DFT results

| crystal | symmetry | case | method | result |
|---|---|---|---|---|
| Ba3Al2Ge4 | C2/m | - | r2SCAN meta-GGA | crystallographic density Dx 4.93 g/cm3; crystal binding energy relative to isolated atoms 3.76 eV/atom; D(EF) 0.373 per eV per atom |
| FeRh2O4 | I41/amd | double counting: following, bands: pbesol, kelvin: 600, wavelength: 633 | PBEsol+DMFT at 600 K with no U on the anions | paramagnetic band gap in the DMFT optical calculation 0.7 eV; reflectivity at 633 nm (DMFT) 29 %; α(633 nm) from DMFT 14.8 per μm; photon energy at which an insulator's DMFT absorption coefficient reaches 5 μm⁻¹ 1.3 eV; solar absorptance αs of a 200 nm thick film (DMFT) 76 % |
| Ga8Sn3Te17 | P4 | light: sun, lifetime: 1, gap: HSE06, bands: semilocal | HSE06, with r2SCAN's spin-orbit correction | calculated absorber band gap in the cell 1.32 eV |
| ZnP2N4 | R-3 | - | r2SCAN meta-GGA | V/N 10.6 A^3/atom |
| ZnMoN2 | P6_3mc | - | r2SCAN meta-GGA | V/N 10.5 A^3/atom |
| Cu3In2AlO6 | P6_3/mcm | - | r2SCAN+U | V/N 12.4 A^3/atom |
| Li5Zn2Ni3In5O15 | Imm2 | - | harmonic phonons (r2SCAN, with PBEsol+U's Born charges) | lowest zone-centre optical mode frequency calculated with r2SCAN (negative if imaginary) 97 cm^-1; maximum Γ-point phonon frequency ω_max (r²SCAN, no non-analytic term correction) 582 cm^-1; minimum r2SCAN phonon frequency at cell-doubling zone-boundary points (negative if imaginary) 62 cm^-1; r²SCAN minimum phonon frequency (negative if imaginary, otherwise set to 0) 0 cm^-1; maximum phonon energy ħω_max (r²SCAN) 661 cm^-1; r²SCAN mean phonon frequency 311 cm^-1 |
| NH4AlGeO4 | Cc | - | r2SCAN, averaged at 300 K, over all directions | average hole effective mass 3.50 m0 |